r2SCAN predicts that Zr7Li2S9 (space group P-3m1, No. 164) has a volumetric mass density of 4.89 g cm⁻³, an energy above the lowest-energy combination of other phases of 36 meV/atom, a cohesive energy of the solid of 5.64 eV/atom and a total DOS at the Fermi energy of 0.31 per eV per atom.
r2SCAN predicts that zeta-Nb4C3 has a volumetric mass density of 7.74 g cm⁻³, an energy above the lowest-energy combination of other phases of 27 meV/atom, a cohesive energy of the solid of 7.57 eV/atom and a total DOS at the Fermi energy of 0.26 per eV per atom.
r2SCAN predicts that AlSiCN (space group Pmn21, No. 31) has a volumetric mass density of 3.24 g cm⁻³, an energy above the lowest-energy combination of other phases of 25 meV/atom and a cohesive energy of the solid of 6.11 eV/atom.
r2SCAN gives Ba2HgGe (space group Fm-3m) a volumetric mass density of 6.62 g cm⁻³, an energy above the lowest-energy combination of other phases of 15 meV/atom, a cohesive energy of the solid of 2.74 eV/atom and a total DOS at the Fermi energy of 0.04 per eV per atom.
r²SCAN+rVV10 predicts that HgS (space group I41/acd, No. 142) has a volumetric mass density of 8.30 g cm⁻³ and a cohesive energy of the solid of 2.09 eV/atom. Experimentally, HgS (phase not stated) has a density of 8.1 g/cm³ and a cohesive energy of 2.04 eV per atom (298 K).
r2SCAN predicts that ordered GaSb0.5P0.5 (space group I-42d, No. 122) has a volumetric mass density of 5.03 g cm⁻³, an energy above the lowest-energy combination of other phases of 37 meV/atom and a cohesive energy of the solid of 3.25 eV/atom.
r2SCAN predicts that Ba3LaLu2ScO9 (space group I4mm) has a volumetric mass density of 6.85 g cm⁻³, an energy above the lowest-energy combination of other phases of 5 meV/atom and a cohesive energy of the solid of 6.49 eV/atom.
r²SCAN+rVV10 predicts that Sn2Mn2Tl3CsTe8 (space group P222, No. 16) has a volumetric mass density of 6.55 g cm⁻³, an energy above the lowest-energy combination of other phases of 15 meV/atom and a cohesive energy of the solid of 3.09 eV/atom.
r²SCAN+U gives Pb2FeNbO6 (space group R3) a volumetric mass density of 8.40 g cm⁻³ and an energy above the lowest-energy combination of other phases of 29 meV/atom. Experiment gives PbNb0.5Fe0.5O3 (alloy, rhombohedral perovskite, R3m) a density of 8.47 g/cm³ (ceramic, 298 K, X-ray density, X-ray diffraction).
r²SCAN+U gives Cu8CaK22O16 (space group C2, No. 5) a volumetric mass density of 2.91 g cm⁻³ and an energy above the lowest-energy combination of other phases of 37 meV/atom.
r2SCAN predicts that ordered In0.5Ga0.5F3 (space group Pn-3, No. 201) has a volumetric mass density of 4.46 g cm⁻³, an energy above the lowest-energy combination of other phases of 9 meV/atom and a cohesive energy of the solid of 4.16 eV/atom.
r2SCAN gives Al4SiO8 (space group C2/m) a volumetric mass density of 3.55 g cm⁻³, an energy above the lowest-energy combination of other phases of 61 meV/atom and a cohesive energy of the solid of 6.40 eV/atom. Experimentally, Al4.8Si1.2O9.6 (alloy, mullite, Pbam) has a density of 3.12 g/cm³ (single crystal, X-ray density).
r2SCAN gives MgZn2-type Tc2Sc a volumetric mass density of 7.95 g cm⁻³, an energy above the lowest-energy combination of other phases of -109 meV/atom, a cohesive energy of the solid of 5.84 eV/atom and a total DOS at the Fermi energy of 1.04 per eV per atom.
PBEsol predicts that Sc6SeS4 (space group C2/m, No. 12) has a volumetric mass density of 3.89 g cm⁻³, an energy above the lowest-energy combination of other phases of 26 meV/atom and a total DOS at the Fermi energy of 0.46 per eV per atom.
r2SCAN gives Nb2BN (space group Cmcm, No. 63) a volumetric mass density of 7.92 g cm⁻³, an energy above the lowest-energy combination of other phases of 33 meV/atom, a cohesive energy of the solid of 7.02 eV/atom and a total DOS at the Fermi energy of 0.26 per eV per atom. In the lab, it shows a density of 7.85 g/cm³ (orthorhombic, powder, X-ray density, nitrogen-deficient Nb2BN(1-x), X-ray diffraction).
r2SCAN predicts that Mg4Ag3Li5Ge4Te16 (space group P-4, No. 81) has a volumetric mass density of 4.54 g cm⁻³, an energy above the lowest-energy combination of other phases of 7 meV/atom and a cohesive energy of the solid of 2.93 eV/atom.